Computed values

| Formula | System | Method | Remark | net spin within the atom's Voronoi cell [electrons] |
|---|---|---|---|---|
| zircon-type hafnium(IV) silicate | defect pair of phosphorus at the silicon position and yttrium at the hafnium position, charge -1, spin 1/2, about C1 symmetry, nucleus: P with 4 O at 1.58 to 1.68 Å, part of the defect and with the most spin | PBEsol on HSE06 geometries | this charge is never the stable one | 0.447 |